First-principles data

compound & space group & system & theory & result \\
\hline
CdMgTe₆Zn₄ & P3m1 & - & PBEsol & cell volume per atom 29.8 Å3/atom \\
GaSiTi₄ & I422 & - & LDA & theoretical E_gap 0.00 eV \\
CuPdAg4 & C2/m & - & HSE06 & cell volume per atom 16.3 Å3/atom \\
Cd₂S₃Zn & Imm2 & - & PBEsol & a 3.987 angstrom; b-axis lattice constant 12.03 angstrom; c-axis length 5.700 angstrom; mass density 4.693 g/cm^3; avg. NN distance rNN 2.390 angstrom \\
Nb₂S₂Se₄W & P3m1 & - & r2SCAN+rVV10 & mass density 6.691 g/cm^3; avg. NN distance rNN 2.526 angstrom; a 3.401 angstrom; c-axis length 18.57 angstrom; average nearest-neighbor distance at the 6-coordinate W site 2.497 angstrom \\
CaInO6I & P312 & - & r2SCAN+D3(BJ)-ATM & lowest zone-center optical phonon frequency (negative if imaginary) 94.27 1/cm; ⟨ε∞⟩ 3.324; isotropically averaged refractive index n(λ → ∞) 1.823; Δn (ne − no) -0.153 \\
GaMgPdRh & F4̄3m & - & HSE06 & lowest zone-center optical phonon frequency (negative if imaginary) 153.8 1/cm \\
AsC₂InV₄ & P6̄m2 & - & PBEsol & ρ(300 K) 32.6 μΩ-cm \\
CuNiPd₆Zn₄ & I4/mmm & - & HSE06 & theoretical E_gap 0.00 eV \\
AgAuN₄Te₂ & P1̄ & - & HISS & theoretical minimum direct band gap 1.240 eV \\
tetragonal lanthanum niobate & - & +1.5% uniaxial strain along [001] & r2SCAN+SOC & total energy per atom referenced to zero strain 1.275 meV per atom; axial stress under uniaxial loading (tensile positive) 1.913 GPa \\
Al₃InSb₄ & Pmm2 & +1.6% uniaxial strain along [100] & r²SCAN & total energy per atom referenced to zero strain 1.887 meV per atom; axial stress under uniaxial loading (tensile positive) 1.219 GPa \\
CdZnGeSe4 & I-4 & -1.2% uniaxial strain along [100] & DD-RSH-CAM & theoretical E_gap 2.14 eV \\
In₂ScZn & P4/mmm & - & optB86b-vdW & formation enthalpy -0.34 eV atom⁻¹ \\
Hf₃S₄Se₂ & P31m & - & rVV10 & formation enthalpy -1.56 eV atom⁻¹ \\
Pb2HgSTe2 & Imm2 & - & PBEsol & cell volume per atom 28.7 Å3/atom \\